orthorhombic magnesium silicon nitride, under 4 GPa pressure by HSE06 hybrid DFT => photon energy at which the absorption coefficient reaches 10 μm⁻¹ 6.906 eV, reflectance R at λ = 589 nm 10.41 %, real refractive index (589 nm) 1.952, Im(ñ) at 589 nm 0.000, real refractive index (193 nm) 2.473, Im(ñ) at 193 nm 0.032
cubic Ba2O7Ru2 (Fd-3m) by MS0 => D(E) averaged from about 0.4 eV below to about 0.4 eV above E_F 0.870 states/eV per atom
tetragonal BaIrRhSn2 (I-4m2), (100) biaxial strain, ε = +2.4% by DFT (PBEsol) => D(E) averaged from about 0.2 eV below to about 0.2 eV above E_F 0.397 states/eV per atom, elastic strain energy 9.290 meV atom⁻¹, ⟨σ_∥⟩ (tension positive) 2.563 GPa
monoclinic ordered SnSe0.25S0.75Te (Cm), +3.6% shear deformation between [010] and [100] by r2SCAN+D3(BJ) => D(E) averaged from about 0.4 eV below to about 0.4 eV above E_F 0.176 states/eV per atom, elastic strain energy 1.061 meV atom⁻¹, shear stress τ 0.337 GPa